KOs2O6 [Fd-3m] was studied in r²SCAN+D3, where its formation energy equals -1.32 eV/atom. Cr₂K₃P₃S₁₂ [P2₁/c, No. 14] was studied in revPBE (remark: it relaxed far from the starting structure), where its formation energy equals -0.72 eV/atom. BaTi5O11 [P21/c] was studied in GGA-PBEsol, where its formation energy equals -3.17 eV/atom. A15-type GeV₃ was studied in HSE, where its formation energy equals -0.45 eV/atom. Measurements on GeV3 (Pm-3n) find a formation enthalpy of -141.2 kJ/mol (cubic, 298 K). Within r²SCAN+D3, wurtzite zinc sulfide is found to have a formation energy of -0.97 eV/atom. When ZnS (phase not stated) is measured, the formation enthalpy is -48.5 kcal/mol (298 K). Within BLYP, CaCuO₇P₂ [P2₁/c, No. 14] is found to have a formation energy of -2.21 eV/atom. InKO₆Te₂ [Pnma, No. 62] was studied in rev-vdW-DF2, where its formation energy equals -1.45 eV/atom. Within r²SCAN0, PRbSe₆ [Pca2₁, No. 29] is found to have a formation energy of -0.45 eV/atom. chalcopyrite CdSiAs2 [I-42d] was studied in HSE06+D3, where its formation energy equals -0.15 eV/atom. In experiments on it, the formation enthalpy is -74.5 kJ/mol. Within r²SCAN+rVV10, GdB6 [Pm-3m] is found to have a formation energy of -0.50 eV/atom. Within optB86b-vdW, NbAu2 [P6/mmm] is found to have a formation energy of -0.17 eV/atom. Ta₂NiS₅ (tantalum nickel sulfide) [Cmcm, No. 63] was studied in r²SCAN, corrected for spin-orbit coupling, where its formation energy equals -1.07 eV/atom.